{"formula": "ordered In0.5Al0.5Sb", "sg": "No. 156", "xc": "DFT-LDA", "average volume per atom [Å³ per atom]": 31}
{"formula": "C40 VSi2", "case": "(11-20) surface, 7.5 Å thick", "xc": "hybrid DFT (HSE06)", "calculated band-gap energy [eV]": 0.0, "experiment": "bulk VSi2 (P6222): band gap 0 eV (a metal, no gap)"}
{"formula": "Ir2 Sn1 Sr2", "sg": "No. 15", "case": "(100) surface, 9.9 Å thick", "xc": "hybrid DFT (HSE06)", "remark": "doubtful: it includes the strain energy of another functional's geometry", "surface energy [J/m²]": 1.3}
{"formula": "hexagonal diamond Si", "sg": "No. 194", "case": "Pt at a substitutional site, site fraction 1/48", "xc": "DFT (r2SCAN)", "a-axis length [Å]": 3.808, "unit-cell parameter c [Å]": 6.400, "average bond length at the dopant site (4 nearest neighbors) [Å]": 2.332, "relative change in volume per atom [%]": -0.333}
{"formula": "ordered Ge0.5Si2.5C", "sg": "No. 156", "case": "(11-20) surface, 8.4 Å thick", "xc": "DFT (r2SCAN)", "IP [eV]": 4.7}
{"formula": "Ag1 Ca4 Pd1", "sg": "No. 123", "case": "neutral antisite Ag on the Pd sublattice, 24-atom simulation cell", "xc": "hybrid DFT (HSE06)", "near-Fermi-level density of states (DOS, window half-width ≈ 0.4 eV) [states/eV per atom]": 0.486}
{"formula": "Mo1 Te2", "case": "freestanding sheet", "xc": "PBEsol+DMFT", "largest paramagnetic-state d-shell local moment at long times [μ_B]": 0.000, "largest instantaneous d-shell magnetic moment [μ_B]": 1.788}
{"formula": "rocksaline MgMoN2", "case": "La at the Mo position, site fraction 1/8", "xc": "r²SCAN+rVV10", "remark": "doubtful", "total magnetization of the cell [μ_B]": 0.920}
{"formula": "Ir1 Pt1", "sg": "No. 129", "case": "(100) surface, 9.6 Å thick", "xc": "hybrid DFT (HSE06)", "remark": "doubtful: it includes the strain energy of another functional's geometry", "surface energy [J/m²]": 2.7}
{"formula": "P2 Sr1", "sg": "No. 14", "case": "As at the P position (site 2 of 3), site fraction 1/24", "xc": "DFT (r2SCAN)", "substitutional energy [eV]": 0.1}
{"formula": "Al1 Co1 Cu1 Ta1", "sg": "No. 216", "case": "Rh at the Co position, site fraction 1/8", "xc": "hybrid DFT (HSE06)", "calculated widest gap in the density of states around E_F [eV]": 0.343, "calculated HOMO-LUMO gap [eV]": 0.343}
{"formula": "Hf2 O6 Ti1", "sg": "No. 136", "case": "(001) surface, 18.7 Å thick", "xc": "MACE-MPA-0 (machine-learned potential)", "surface energy [J/m²]": 1.9}
{"formula": "BiSbGa2O6", "sg": "Cm", "xc": "WC", "remark": "doubtful: it includes the strain energy of another functional's geometry", "E_mix (ref. BiGaO3 and SbGaO3, both Cm) [meV atom⁻¹]": 7.307}
{"formula": "Fe3 Sn1", "sg": "No. 221", "case": "(111) surface, 4.3 Å thick", "xc": "PBEsol+SOC", "near-Fermi-level density of states (DOS, window half-width ≈ 0.2 eV) [states/eV per atom]": 1.109, "maximum local spin moment [μ_B]": 2.437, "max. abs. orbital moment on a single atom [μ_B]": 0.082}
{"formula": "ordered ZrPtS3Te0.5Se0.5", "sg": "No. 8", "xc": "r²SCAN+D3(BJ)", "calculated band-gap energy [eV]": 0.4}
{"formula": "Al1 N1", "sg": "No. 225", "case": "Li at the Al position, site fraction 1/27", "xc": "DFT (r2SCAN)", "substitutional energy [eV]": 4.3}
{"formula": "Co1 Ni2 Rh1 Ru1", "sg": "No. 8", "xc": "DFT (PBEsol)", "magnetization M [μB/atom]": 0.2}
{"formula": "Cu5 Ta1", "sg": "No. 123", "case": "(110) surface, 5.7 Å thick", "xc": "r²SCAN+D3(BJ)-ATM+SOC", "work function Φ [eV]": 4.5}
{"formula": "Pd4Ni", "sg": "I4/mmm", "case": "(101) surface, 8.1 Å film", "xc": "DFT (r2SCAN)", "spin polarisation of the electronic states near the Fermi level [%]": -61.58}
{"formula": "HfTiPd4O12", "sg": "C2/m", "xc": "SG4", "calculated band-gap energy [eV]": 0.9}
{"formula": "Cr1 F1 Li2 O2", "sg": "No. 164", "xc": "N12", "remark": "not the ground state", "maximum local spin moment [μ_B]": 2.746}
{"formula": "Ga1 Ir1 O4", "sg": "No. 109", "xc": "DFT (PBEsol)", "average volume per atom [Å³ per atom]": 10}
{"formula": "ordered AlP0.5As0.5", "sg": "No. 122", "case": "(110) surface, 7.9 Å thick", "xc": "r²SCAN+D3(BJ)-ATM", "calculated band-gap energy [eV]": 1.6}
{"formula": "Al1 Cd1 Cu1 Te3", "sg": "No. 8", "case": "(010) surface, 4.3 Å thick", "xc": "WC", "remark": "doubtful: it includes the strain energy of another functional's geometry", "surface energy [J/m²]": 0.4}
{"formula": "2H-VSe2", "sg": "No. 194", "case": "neutral interstitial H, 24-atom simulation cell", "xc": "r²SCAN+D3(BJ)", "total magnetization of the cell [μ_B]": 6.981, "maximum local spin moment [μ_B]": 1.102}
{"formula": "Ba2 Eu1 O6 Sb1", "sg": "No. 225", "case": "La at the Ba position, site fraction 1/8", "xc": "DFT (r2SCAN)", "substitutional energy [eV]": -1.6}
{"formula": "Cr2 Mn1 O8", "sg": "No. 147", "case": "freestanding sheet, 2-layer", "xc": "r²SCAN+rVV10", "electron band mass [m₀]": 2.29}
{"formula": "C1 Hf3 N6 Ti4", "sg": "No. 160", "case": "Sn at the Ti position (site 3 of 4), 25% Sn doping", "xc": "r²SCAN+D3(BJ)", "near-Fermi-level density of states (DOS, window half-width ≈ 0.4 eV) [states/eV per atom]": 0.285}
{"formula": "MnSb2Te4", "sg": "P-1", "case": "Cr substituting for Mn (site 2 of 2), 1 in 4", "xc": "DFT (PBEsol)", "remark": "not the ground state", "a-axis length [Å]": 4.201, "lattice parameter b [Å]": 7.196, "unit-cell parameter c [Å]": 14.35, "average bond length at the dopant site (6 nearest neighbors) [Å]": 2.786, "relative change in volume per atom [%]": -0.718}
{"formula": "TiCoAl4", "sg": "Amm2", "case": "(010) surface, 3.9 Å film", "xc": "MACE-MPA-0 (machine-learned potential)", "surface energy [J/m²]": 1.4}
{"formula": "Al1 Lu3 O6", "sg": "No. 148", "case": "neutral Al vacancy (site 2 of 2), 40-atom cell, μ_i = μ_i(pure element)", "xc": "MACE-MPA-0 (machine-learned potential)", "defect formation energy [eV]": 10.6}
{"formula": "Al1 Ga1 In6 O8 Pt1", "sg": "No. 216", "xc": "DFT (r2SCAN)", "Debye temperature derived from elastic moduli [K]": 391.8}